Simulation summary

crystal  symmetry  system  method  remark  result
Ca4FeO5  I4/m  (110) surface, 10.4 Å film  HSE06  -  ionization potential (IP) 2.0 eV
TlCl2Br  Cm  sheet, 2 layers  r2SCAN+D3(BJ)  doubtful  ionization potential (IP) 7.5 eV
thorium tantalum oxide (ThTa2O7)  P-1, triclinic  neutral oxygen vacancy (VO) (site 7 of 7), 40-atom cell  HSE06  -  calculated width of the largest electronic gap close to E_F 2.518 eV; calculated electronic gap between occupied and empty levels 2.026 eV
In3GaSe2S2  Pm, monoclinic  -  r2SCAN+D3(BJ)  -  hole effective mass (harmonic mean over directions) 0.306 m₀
Hf4ZrC2N3  C2/m, monoclinic  (100)-oriented surface, 14.0 Å film  r²SCAN  -  N(E) within ~0.2 eV of E_F 0.246 states/eV per atom
WMoS3Se  C2/m, monoclinic  -  HSE06+D3(BJ)  -  calculated minimum direct band gap 1.958 eV; hole effective mass (harmonic mean over directions) 0.722 m₀
strontium gallium oxide (Sr3GaO)  Pm-3m, cubic  neutral nitrogen in an interstitial position (N_i), 40-atom cell, from the pure elements  TM  doubtful: it includes the strain energy of another functional's geometry  ΔE_f -0.5 eV
Rb2CoS2  Ibam  P substituting for S, 12.5% P  PBEsol  not the ground state; doubtful  a-axis length 6.910 angstrom; b-axis lattice constant 12.98 angstrom; lattice constant c 5.947 angstrom; mean dopant–neighbour distance over the 2 closest atoms 2.122 angstrom; volume change per atom -0.026 %
iridium aluminum silicide (IrAl6Si2)  P-62m, hexagonal  -  r²SCAN  -  volume 16 Å3/atom
PbO2  Pnma  Re substituting for Pb, 1 in 8  r2SCAN+SOC  -  N(E) within ~0.4 eV of E_F 0.086 states/eV per atom
gold tin antimonide (AuSn2Sb)  R-3m, rhombohedral  (11-20)-oriented surface, 6.3 Å film  LDA  -  N(E) within ~0.2 eV of E_F 0.489 states/eV per atom
TiCl2  R3m  sheet, 2 layers  r2SCAN+rVV10  -  ionization potential (IP) 4.4 eV
scandium telluride (Sc3Te4)  C2/m, monoclinic  (110)-oriented surface, 7.8 Å film  LDA  -  work function Φ 4.3 eV
hafnium zirconium platinum telluride (HfZr2PtTe8)  P3m1, trigonal  neutral tellurium vacancy (VTe) (site 3 of 8), 36-atom cell, from the pure elements  optB88-vdW  doubtful: it includes the strain energy of another functional's geometry  ΔE_f 2.8 eV
K2HTiF7  P21/m, monoclinic  titanium-site bismuth (BiTi), 1 in 4  RS-DDH  doubtful  calculated width of the largest electronic gap close to E_F 4.260 eV
ZrAgAl  I4mm  (110) surface, 10.7 Å film  LDA  doubtful: it includes the strain energy of another functional's geometry  surface energy per unit area 1.7 J/m2
ordered Si0.5Ge0.3Sn0.2  Cm, monoclinic  -  r²SCAN  -  a-axis length 13.44 angstrom; b-axis lattice constant 4.040 angstrom; lattice constant c 9.936 angstrom; mass per unit volume 4.215 g cm⁻³; average distance from each atom to its closest neighbor 2.423 angstrom; ∠(a, c) of the conventional cell 119.5 degrees
CsSr2O6I  R3, rhombohedral  -  HLE16  -  electron effective mass m* 1.60 m₀
theta-Al2Cu  I4/mcm  (101) surface, 5.6 Å film  LDA  -  N(E) within ~0.2 eV of E_F 0.405 states/eV per atom
intermetallic Sc2MnRh3  Cmmm, orthorhombic  -  r²SCAN  -  net spin moment 0.8 Bohr magnetons per atom
intermetallic PdAl3  P21/m, monoclinic  aluminum-site zinc (ZnAl) (3-fold site), 1 in 36  PBEsol  -  N(E) within ~0.4 eV of E_F 0.262 states/eV per atom
ordered Mg0.8Zn0.2Y  P4/mmm, tetragonal  yttrium-site calcium (CaY) (site 2 of 3), 5% Ca  r²SCAN  -  N(E) within ~0.4 eV of E_F 0.922 states/eV per atom
rubidium gold sulfide (RbAuS2)  P4/mbm, tetragonal  (101)-oriented surface, 14.5 Å film  optB88-vdW  doubtful: it includes the strain energy of another functional's geometry  surface energy per unit area 0.7 J/m2
Sc2RhZn  P4/mmm  (110) surface, 4.6 Å film  PBEsol  -  work function Φ 3.6 eV
ordered Cd0.75Zn0.25S  Pm, monoclinic  -  DD-r2SCANH  -  calculated width of the largest electronic gap close to E_F 2.762 eV; calculated electronic gap between occupied and empty levels 2.762 eV
yttrium nickel telluride (Y2Ni2Te)  P-6m2, hexagonal  neutral nickel vacancy (VNi) (site 1 of 2), 35-atom cell, from the pure elements  r²SCAN  -  ΔE_f 1.1 eV
intermetallic PtAg2Cu3  Cm, monoclinic  platinum-site palladium (PdPt), 1 in 9  SevenNet-l3i5 (machine-learned potential)  -  ΔE_sub 0.1 eV
cesium rubidium thallium antimonide (CsRbTlSb)  Imm2, orthorhombic  (010)-oriented surface, 12.4 Å film  optB88-vdW  -  electron affinity (EA) 2.0 eV
ZrNi2Si2  I4/mmm  Cd substituting for Zr, 1 in 5  LDA  -  N(E) within ~0.4 eV of E_F 0.546 states/eV per atom
intermetallic Pd5Sn  Cmme, orthorhombic  (110)-oriented surface, 6.8 Å film  r2SCAN+SOC  -  calculated band gap E_g 0.0 eV
Na2TiO3  C2/c  (001) surface, 5.0 Å film  PBEsol+U  -  electron affinity (EA) 0.8 eV
CoF2  Pa-3  neutral Co vacancy, 24-atom cell  HISS  not the ground state  net spin magnetization integrated over the cell 23 μB; maximum local spin moment 3.381 μB